Computed values

Crystal & Case & Theory & Remark & Result \\
\hline
hydroxylated ($\bar{1}$11) surface of monoclinic HfO$_{2}$ with 2.3 terminal OH/nm² and 2.3 bridging OH/nm² & band of the rock of CH3 bonded to Si (mixed with the antisymmetric Si-C stretch of CH3 bonded to Si; the 3rd highest in wavenumber of 3 such; 3 modes per cell) at the reacting site after the step O-H* + SiMe3Cl → O-SiMe3* + HCl, computational cell 1.3 nm² in area & r2SCAN+rVV10 & not checked against measurements; the product may have lower forms & I$_{IR}$ per cell (E ⊥ surface) 0.4 km/mol \\
[MoO$_{2}$(C$_{2}$H$_{2}$O$_{3}$)(OH)(H$_{2}$O)]⁻(aq) & distorted octahedral, singlet, ligand bound by 1 alcohol O and 1 carboxyl O; ligand, in any protonation state: glycolate & ωB97M-V/SMD//B3LYP-D4 with no outer waters & - & Mo charge in Knizia's intrinsic atomic orbital scheme 1.86 e; intrinsic atomic orbital charge on the glycolate ligand -1.17 e; IAO fragment charge of the hydroxido ligand -0.44 e; avg. O(oxo) IAO charge -0.67 e; intrinsic atomic orbital (IAO) charge of the aqua ligand 0.08 e; IAO partial charge of the most positively charged hydrogen atom 0.422 e \\
non-crystalline In–Ga–Zn oxide with [In]:[Ga]:[Zn] = 1:1:4 & O atom (bonded to 1 In, 1 Ga and 2 Zn at 1.84 to 2.11 Å), sample 4, generated by quenching, no defect introduced & LAK on r2SCAN geometries & such values missed their lab check; a learned potential made the glass & nuclear quadrupole coupling constant C_Q of ¹⁷O -1.47 MHz \\
amorphous InGaZnO$_{4}$ with a low mass density of 5.53 g cm⁻³ & In atom (bonded to 5 O and 1 H; to 5 O without the defect; 1.94 Å from the defect) at interstitial H (charge -1; as H on metal; nearest metals Zn at 1.8 Å, In at 1.9 Å, Zn at 2.5 Å, Ga at 2.8 Å and In at 3.1 Å) & LAK on r2SCAN geometries & such values missed their lab check, which had only other elements; a learned potential made the glass; usually not the lowest form at this charge & quadrupole coupling constant C_Q of ¹¹⁵In -183 MHz \\
amorphous ternary oxide containing gallium and zinc in a mole ratio of 5 to 1 & Ga atom (bonded to 5 O at 1.87 to 1.97 Å), sample 1, generated by quenching, no defect introduced & DFT (r2SCAN) & such values missed their lab check; a learned potential made the glass & nuclear quadrupole coupling constant C_Q of ⁷¹Ga -6.9 MHz; quadrupolar asymmetry 0.45 \\
loss of one H atom from adsorbed SiHCH3 to the Ru(0001) surface, leaving SiCH3* and H* & - & optB88-vdW//rev-vdW-DF2 & not checked against measurements; a bond is so stretched that an adsorbate may be little more than its pieces & surface reaction energy ΔE, each adsorbate in its own cell -0.12 eV \\
O$_{3}$ on W(110) bearing a (2×1) half layer of O at threefold sites & coverage 0.88 per nm², reacted: split into 3 × O (on W), 2 O-O bonds opened & rev-vdW-DF2 & - & minimum O-W distance between adsorbate O and surface W 2.00 angstrom \\
adsorbed CH$_{3}$CH(CH$_{3}$)CH$_{3}$ on N/Ti-terminated TiN(100) & - & r2SCAN+rVV10//rev-vdW-DF2 & the same calculation in rev-vdW-DF2 missed its lab check & adsorption energy (negative values indicate binding) -0.49 eV; formation energy ΔE$_{f}$ with respect to gaseous CH$_{4}$ and H$_{2}$ 1.66 eV \\
reaction H2* → 2 H* on Al/Sc-terminated Al3Sc(111) precovered with 13.8 Al per nm² & slab area 1.16 × 10⁻¹⁴ cm² per cell & RPBE//rev-vdW-DF2 & not checked against measurements & surface reaction energy ΔE, each adsorbate in its own cell 0.35 eV \\
gaseous GaClBr2 & name: dibromochlorogallium & binary-encounter-Bethe (BEB) theory on Hartree-Fock orbitals with an ωB97M-V threshold & not checked against measurements & peak electron-impact total ionization cross section (TICS) 12.9 Å²; electron kinetic energy at the ionisation cross-section peak (E$_{peak}$) 68 eV \\
freestanding (101)-oriented tetragonal ZrO$_{2}$ (P42/nmc) thin film with a thickness of 5 cation layers & indices for (a, b, c) = (3.6, 3.6, 5.2) Å, 1 HF(ads) per 45 Å² on each side & r2SCAN+rVV10 & not checked against measurements; sensitive to the arrangement of H; the k-mesh can miss a band edge & electron affinity from the bulk CBM, averaged over both surfaces 3.24 eV \\
the gas-phase dissociative ionization e⁻ + TaCl → Ta + Cl⁺ + 2 e⁻ & - & CCSD(T)//ωB97X-D3(BJ) & not checked against measurements; a ground state's spin is unsure; an atom's spin-orbit lowering may be too small & thermochemical threshold at 0 K 17.19 eV \\
4H-SiC & Al$_\text{Si}$–H$_\text{i}$, ground-state structure at each charge state q & DD-r2SCAN & the pair may not be bound; not checked against measurements & relaxation volume in charge state -2 with the Fermi level at the valence band maximum 6.7 Å3; Ω$_{rel}$ for q = -2 with E$_{F}$ at the conduction-band minimum 5.8 Å3; linear strain dependence of the formation energy under in-plane biaxial tension on (001), defect charge -2, Fermi level pinned at the valence band edge -92 meV/%; lowest slope of formation energy vs. tensile strain among defect orientations, uniaxial stress along [100], charge -2, Fermi level at the valence band maximum -42 meV/%; max ∂E$_{form}$/∂ε for [100] uniaxial stress, tension positive, maximum taken over orientations, charge state q = -2, ε$_{F}$ = VBM -34 meV/% \\
wurtzite GaN & Vac$_\text{Ga}$–F$_\text{i}$, ground-state structure at each charge state q & DD-r2SCAN & not checked against measurements & lowest of the three principal elastic dipole components, charge -2, Fermi level pinned to the VBM (positive = lattice dilation) 8.1 eV; intermediate principal value of the force dipole tensor (elastic dipole, positive for dilation of the crystal) in the -2 charge state, E$_{F}$ at the valence band top 10.0 eV; maximum eigenvalue of the elastic dipole tensor P$_{ij}$ for q = -2 and E$_{F}$ = E$_{VBM}$ (positive = expansive) 14.1 eV \\
In$_{2}$O$_{3}$ (amorphous) & O atom (bonded to 4 In; 3.85 Å from the defect) at an O vacancy holding one H (charge +1; as H on metal; the missing O was bonded to 4 In; nearest metals In at 2.0 Å, In at 2.1 Å, In at 2.4 Å, In at 2.4 Å and In at 3.7 Å) & LAK on r2SCAN geometries & such values missed their lab check; a learned potential made the glass; the sign means little, as η is near 1 & nuclear quadrupole coupling constant C_Q of ¹⁷O 1.38 MHz \\
the reaction Mo(CH2CHCH2)Cp(CO)2* → Mo(cyclo[CCHCHCHCH])(CH2CHCH2)(CO)2* + H* on Mo(110) precovered with 1.7 CH2CHCH2 per nm² & 1.75 nm² cell & harmonic transition-state theory on r2SCAN+rVV10//rev-vdW-DF2 & the same calculation in rev-vdW-DF2 missed its lab check on clean surfaces' barriers; may be too fast, as any rise to the separated fragments isn't counted & log10 of the unblocked reaction probability per gas-surface encounter at 300 °C (no blocking by the layer) 0.0 \\